Within PBEsol, BaLiCuO2 (Imma) (1 + 1 superlattice) is found to have a conduction-band effective mass of 0.49 m_e. Within EV93, In$_2$Zn$_2$As$_2$SeS (No. 6) (superlattice with 1/1 periodicity) is found to have a conduction-band effective mass of 0.09 m_e. HgMgCd$_4$Se$_4$Te$_2$ (No. 31) (superlattice with 2/2 periodicity) was studied in PBEsol+D3, where its conduction-band effective mass equals 0.06 m_e. Within WC, the lithium manganese chloride Li$_2$MnCl$_4$ (No. 65) (remark: doubtful) is found to have a conduction-band effective mass of 1.79 m_e. Within r2SCAN+rVV10, wurtzite GaP (P63mc) (remark: doubtful) is found to have a conduction-band effective mass of 0.32 m_e. In experiments on GaP (F-43m), the electron mass is 0.334 m_e (n-type, cyclotron mass, B along [110], pulsed-field cyclotron resonance). Ba3STe2 (P-3m1) was studied in PBEsol, where its conduction-band effective mass equals 0.36 m_e. IrSnS (P21/c) was studied in HSE06, where its conduction-band effective mass equals 1.88 m_e. Within LAK, NaAlTe2 (P-3m1) is found to have a conduction-band effective mass of 0.34 m_e.